{"formula": "RbNpAu2Sb2", "sg": "P-3m1", "xc": "r²SCAN+rVV10", "magnetic polarization J [T]": 0.27, "spin polarization at EF [%]": 63}
{"formula": "SrCaSi", "sg": "P4/nmm", "xc": "DFT-r2SCAN", "number of 3p electrons per silicon atom in filled states": 4.4, "Si 3p-band center vs. VBM (occupied states) [eV]": -0.91}
{"formula": "RbNa2AgO2", "sg": "Pnnm", "xc": "DFT-r2SCAN", "me*[010] [m0]": 0.65, "me*[001] [m0]": 1.0, "electron effective mass me* along the a direction [m0]": 1.1}
{"formula": "monoclinic PtRhO₄", "sg": "P2/m", "xc": "DFT-r2SCAN", "magnetic moment at the Pt site [Bohr magnetons]": 0.10, "magnetic moment at the Rh site [Bohr magnetons]": 0.38}
{"formula": "monoclinic Ba₆In₂O", "sg": "P2₁/c", "xc": "DFT-r2SCAN", "Ba-5d N(EF) per eV per Ba atom": 0.54, "In-5s N(EF) per eV per In atom": 0.020, "In-5p N(EF) per eV per In atom": 1.65, "O-2p N(EF) per eV per O atom": 0.025}
{"formula": "monoclinic C₁₅H₁₄O₆", "sg": "P2₁", "xc": "r²SCAN+rVV10", "electron DOS effective mass [m0]": 7.0, "effective conduction band density of states (300 K) [per cm³]": 4.7e+20, "CB1–CB2 separation [eV]": 0.00, "hole effective mass mh* [m0]": 14, "hole DOS effective mass [m0]": 11, "Nv at 300 K [per cm³]": 9.3e+20}
{"formula": "tetragonal Ca₄Au₃Ge", "sg": "I4/mmm", "xc": "DFT-r2SCAN", "ΔHf [eV/atom]": -0.78}
{"formula": "YCu2GeSi", "sg": "I4mm", "xc": "DFT-r2SCAN", "interband contribution to ε2 at 3 eV": 14, "interband contribution to ε2 at 5 eV": 9.3}
{"formula": "trigonal YScCTe", "sg": "P3̄m1", "xc": "DFT-r2SCAN", "volume-normalised absorption cross-section of a small spherical particle in water over 400–700 nm [μm²/μm³]": 13, "volume-normalised absorption cross-section of a small spherical particle in water over 700–1350 nm [μm²/μm³]": 4.1}
{"formula": "Ba2AgIn", "sg": "P4/mmm", "xc": "DFT-r2SCAN", "reflectance dip wavelength [nm]": 650, "reflectance at the dip [%]": 45}
{"formula": "monoclinic OsC₃O₃I₂", "sg": "C2/m", "xc": "r²SCAN+rVV10", "stiffness coefficient c46 [GPa]": 0.8}
{"formula": "monoclinic BaAlSbSe₄", "sg": "P2₁/m", "xc": "r²SCAN+rVV10", "electron DOS effective mass [m0]": 2.3, "effective conduction band density of states (300 K) [per cm³]": 8.6e+19, "CB1–CB2 separation [eV]": 0.16, "hole effective mass mh* [m0]": 1.2, "hole DOS effective mass [m0]": 1.6, "Nv at 300 K [per cm³]": 4.9e+19}